Simulation summary

Compound; Symmetry; Functional; Result
Nb2 Pt1 Ti5; I4/mmm, #139; r²SCAN; "field gradient Vzz (Pt) 1.92 ×10²¹ V/m²; field gradient's asymmetry (Pt) 0.00"
CsKAuH3; P63/mmc; r²SCAN; "field gradient Vzz (Au) 95.0 ×10²¹ V/m²; field gradient's asymmetry (Au) 0.00; quadrupole coupling size (Au) 1256 MHz; highest NQR line (Au) 628 MHz"
La2 Ni1 Pt1; Amm2, #38; r²SCAN; "field gradient Vzz (Pt) 19.0 ×10²¹ V/m²; field gradient's asymmetry (Pt) 0.48"
Au1 K1 Pa1 Te3; Cmcm, #63; r2SCAN+rVV10; "field gradient Vzz (Au) -5.12 ×10²¹ V/m²; field gradient's asymmetry (Au) 0.06; quadrupole coupling size (Au) 67.7 MHz; highest NQR line (Au) 33.9 MHz"
Pt1 Zn2; Pnma, #62; r²SCAN; "field gradient Vzz (Pt) -8.59 ×10²¹ V/m²; field gradient's asymmetry (Pt) 0.30"
KZnAuSe2; Cmme; r2SCAN+rVV10; "field gradient Vzz (Au) -43.3 ×10²¹ V/m²; field gradient's asymmetry (Au) 0.74; quadrupole coupling size (Au) 573 MHz; highest NQR line (Au) 311 MHz"
Fe1 Ir1 Mn6; P4/mmm, #123; r²SCAN; "field gradient Vzz (Ir) -4.90 ×10²¹ V/m²; field gradient's asymmetry (Ir) 0.46; quadrupole coupling size (Ir) 96.8 MHz; highest NQR line (Ir) 50.0 MHz"
Fe2 Ge1 La1 N1; Cmcm, #63; r²SCAN; "field gradient Vzz (Ge) -1.04 ×10²¹ V/m²; field gradient's asymmetry (Ge) 1; quadrupole coupling size (Ge) 4.94 MHz; highest NQR line (Ge) 0.752 MHz; field gradient's asymmetry (N) 0.02"
Hf1 In3 Ir2 Y2; Amm2, #38; r²SCAN; "field gradient Vzz (Hf) 30.8 ×10²¹ V/m²; field gradient's asymmetry (Hf) 0.01; quadrupole coupling size (Hf) 2507 MHz; highest NQR line (Hf) 537 MHz"
CsHgIrF6; P312; r²SCAN; "field gradient Vzz (Hg) 18.3 ×10²¹ V/m²; field gradient's asymmetry (Hg) 0.00"
Ir1 La1 Ti1; P4/nmm, #129; r²SCAN; "field gradient Vzz (La) 2.23 ×10²¹ V/m²; quadrupole coupling size (La) 11.1 MHz; highest NQR line (La) 2.38 MHz"
Au2 In1 La8; C2/m, #12; r²SCAN; "field gradient Vzz (Au) 26.6 ×10²¹ V/m²; field gradient's asymmetry (Au) 0.30; quadrupole coupling size (Au) 351 MHz; highest NQR line (Au) 178 MHz; field gradient Vzz (In) -0.83 ×10²¹ V/m²; field gradient's asymmetry (In) 0.37"
Al2 Au1 Cr1; P4/mmm, #123; r²SCAN; "field gradient Vzz (Au) 16.2 ×10²¹ V/m²; field gradient's asymmetry (Au) 0.11"
ZrCoAu; Cmcm; r²SCAN; "field gradient Vzz (Au) -23.2 ×10²¹ V/m²; field gradient's asymmetry (Au) 0.01; quadrupole coupling size (Au) 307 MHz; highest NQR line (Au) 153 MHz"
Ca1 Ga1 Pt1 Y1; Amm2, #38; r²SCAN; "field gradient Vzz (Pt) 33.2 ×10²¹ V/m²; field gradient's asymmetry (Pt) 0.69"
Cd2 Hg2 Se5 Zn1; I-4m2, #119; r2SCAN+rVV10; "field gradient Vzz (Hg) -4.22 ×10²¹ V/m²; field gradient's asymmetry (Hg) 0.02; quadrupole coupling size (Hg) 39.5 MHz; highest NQR line (Hg) 19.7 MHz"
Mg4 Pt1 Ru1 Si2; P-6m2, #187; r²SCAN; "field gradient Vzz (Pt) 12.4 ×10²¹ V/m²; field gradient's asymmetry (Pt) 0.00"
B2 Ba1 Pt8 Sr1; P6/mmm, #191; r²SCAN; "field gradient Vzz (B) -0.27 ×10²¹ V/m²; quadrupole coupling size (B) 0.263 MHz; highest NQR line (B) 0.132 MHz"
As2 Au2 Cs3 Rb1; Pm, #6; r2SCAN+rVV10; "field gradient Vzz (Au) -53.5 ×10²¹ V/m²; field gradient's asymmetry (Au) 0.03"
Au2 Ho1 Si2; I4/mmm, #139; r²SCAN; "field gradient Vzz (Au) -12.1 ×10²¹ V/m²; field gradient's asymmetry (Au) 0.00; quadrupole coupling size (Au) 160 MHz; highest NQR line (Au) 80.2 MHz; field gradient Vzz (Si) -0.21 ×10²¹ V/m²"
Ga3 Pt1 Sr2; Fmmm, #69; r²SCAN; "field gradient Vzz (Pt) 32.3 ×10²¹ V/m²; field gradient's asymmetry (Pt) 0.14"
F12 Fr4 Hg3 Rb1; Im-3m, #229; r²SCAN; "field gradient Vzz (Hg) -15.5 ×10²¹ V/m²; field gradient's asymmetry (Hg) 0.00; quadrupole coupling size (Hg) 145 MHz"
B2 Ba1 Ir1 Rh1; I-4m2, #119; r²SCAN; "field gradient Vzz (Ir) 32.7 ×10²¹ V/m²; field gradient's asymmetry (Ir) 0.00; quadrupole coupling size (Ir) 644 MHz; highest NQR line (Ir) 322 MHz"
Ag1 Ba6 Pt1; P-31c, #163; r²SCAN; "field gradient Vzz (Ba) -7.54 ×10²¹ V/m²; field gradient's asymmetry (Ba) 0.31; quadrupole coupling size (Ba) 43.0 MHz; highest NQR line (Ba) 21.9 MHz; field gradient Vzz (Pt) 0.36 ×10²¹ V/m²; field gradient's asymmetry (Pt) 0.00"
Au2 F8 Pd1; C2/m, #12; r2SCAN+rVV10; "field gradient Vzz (Au) 24.9 ×10²¹ V/m²; field gradient's asymmetry (Au) 1; quadrupole coupling size (Au) 330 MHz; highest NQR line (Au) 190 MHz"
Nb2 Pt1 Ti1; P42/mmc, #131; r²SCAN; "field gradient Vzz (Pt) -2.69 ×10²¹ V/m²; field gradient's asymmetry (Pt) 0.13"
Ga4 Ir5 Ta1; P4/mmm, #123; r²SCAN; "field gradient Vzz (Ta) 4.00 ×10²¹ V/m²; quadrupole coupling size (Ta) 307 MHz; highest NQR line (Ta) 65.8 MHz"
Pt1 Sb3 Zr5; P63/mcm, #193; r²SCAN; "field gradient Vzz (Pt) 2.61 ×10²¹ V/m²; field gradient's asymmetry (Pt) 0.00"
In3 La6 Pt1; Pnnm, #58; r²SCAN; "field gradient Vzz (Pt) 42.7 ×10²¹ V/m²; field gradient's asymmetry (Pt) 0.39"
Ir1 Li2 Si3; P63/mmc, #194; r²SCAN; "field gradient Vzz (Ir) -14.1 ×10²¹ V/m²; field gradient's asymmetry (Ir) 0.00"
IrN2 (iridium dinitride); P21/c, #14; r²SCAN; "field gradient Vzz (Ir) -27.8 ×10²¹ V/m²; field gradient's asymmetry (Ir) 0.66; quadrupole coupling size (Ir) 548 MHz; highest NQR line (Ir) 293 MHz"
Al4 Au1 Ba2 In3; P-4m2, #115; r²SCAN; "field gradient Vzz (Au) -11.3 ×10²¹ V/m²; field gradient's asymmetry (Au) 0.00"